Simulation summary

When CdO (rock-salt, Fm-3m) is measured, the density is 8.15 g/cm³.
Q: What does GGA-PBEsol give for wurtzite CdO (P63mc)?
A: The unit-cell parameter a is 3.624 Å, the lattice parameter c is 5.655 Å, the density is 6.628 g/cm³, the nearest-neighbor distance averaged over all atoms is 2.183 Å and the minimum distance between any two atoms is 2.183 Å.

Task: estimate the GGA-PBEsol result for GaAlSbAs (No. 156).
Answer: unit-cell parameter a 4.159 Å, lattice parameter c 6.852 Å, density 4.747 g/cm³, nearest-neighbor distance averaged over all atoms 2.509 Å, Sb–neighbour distance averaged over the 4 closest atoms 2.612 Å and As–neighbour distance averaged over the 4 closest atoms 2.501 Å